SrAu₄Sn (space group F4̄3m)
functional: r2SCAN
n(Au 5d) per atom summed over filled states: 9.8
normalized first moment of the occupied Au 5d projected density of states about E_F: -4.40 eV
n(Sn 5s) per atom summed over filled states: 1.8
normalized first moment of the occupied Sn 5s projected density of states about E_F: -6.83 eV
n(Sn 5p) per atom summed over filled states: 3.2
normalized first moment of the occupied Sn 5p projected density of states about E_F: -2.35 eV

K₆CuF₁₂ (space group R3̄)
functional: HSE06
calculated VBM–CBM gap: 3.0 eV

BaAlGe (space group P213)
functional: r2SCAN
magnitude of C_Q(Al): 4.63 MHz
highest-frequency Al NQR line: 1.38 MHz
electric field gradient (EFG) V_zz at germanium nuclei: -6.66 ×10²¹ V/m²
asymmetry parameter η of the Ge EFG tensor: 0.04
magnitude of C_Q(Ge): 31.6 MHz
highest-frequency Ge NQR line: 5.26 MHz

YbNiC₂ (space group Amm2)
functional: r2SCAN
absorptive part of the interband relative permittivity at 3 eV: 11
absorptive part of the interband relative permittivity at 5 eV: 5.0

TbCd₂ (space group P6/mmm)
functional: r2SCAN
intraband plasma frequency: 5.19 eV
v_F,rms: 6.40 ×10⁵ m/s
ρλ: 12.3 ×10⁻¹⁶ Ω m²
minimum plasma frequency: 4.57 eV
largest intraband plasma frequency: 6.25 eV
ρλ along the most favorable axis: 8.30 ×10⁻¹⁶ Ω m²

Ba₂SrPoO₆ (space group R3̄)
functional: r2SCAN
magnitude of C_Q(O): 6.47 MHz
highest-frequency O NQR line: 1.94 MHz

CoIr₂Zn (space group R3m)
functional: r2SCAN
Co 3d projected DOS at the Fermi level (states/eV per Co atom): 1.11
Ir 5d projected DOS at the Fermi level (states/eV per Ir atom): 0.58
Zn 3d projected DOS at the Fermi level (states/eV per Zn atom): 0.011

ordered Hf₀.₅Ti₀.₅Te₂ (space group P2/m)
functional: r²SCAN+rVV10
formation energy: -0.9 eV per atom

Ca₂VO₄ (space group I4̄2d)
functional: HSE06
calculated VBM–CBM gap: 2.8 eV

Bi₂₅O₃₈ (space group P1)
functional: HSE06
largest unsigned sphere-projected magnetic moment among oxygen sites: 0.28 μB

Ir3Zn (space group I4/mmm)
functional: r2SCAN
incompressibility: 301 GPa

NiRhIO₆ (space group P3̄1c)
functional: r2SCAN
formation energy: -0.7 eV per atom

Ca₂MgAu₃Al₄ (space group P4̄m2)
functional: r2SCAN
electric field gradient (EFG) V_zz at calcium nuclei: 1.66 ×10²¹ V/m²
asymmetry parameter η of the Ca EFG tensor: 0.28
magnitude of C_Q(Ca): 1.64 MHz
highest-frequency Ca NQR line: 0.349 MHz
electric field gradient (EFG) V_zz at magnesium nuclei: -0.68 ×10²¹ V/m²
asymmetry parameter η of the Mg EFG tensor: 0.00

CaMgRu₂Ge₂ (space group P4mm)
functional: r2SCAN
mean Ca Bader volume: 14.0 Å³
mean Mg Bader volume: 7.8 Å³
mean Ru Bader volume: 20.2 Å³
mean Ge Bader volume: 25.7 Å³

SrMgIn (space group Pnma)
functional: r2SCAN
absorptive part of the interband relative permittivity at 0.5 eV: 45
absorptive part of the interband relative permittivity at 0.75 eV: 28
absorptive part of the interband relative permittivity at 1 eV: 29
absorptive part of the interband relative permittivity at 1.25 eV: 19
absorptive part of the interband relative permittivity at 1.5 eV: 25
absorptive part of the interband relative permittivity at 2 eV: 18

ordered Hf₀.₅Zr₀.₅Zn (space group P4/mmm)
functional: r2SCAN
V/N: 18 Å³ per atom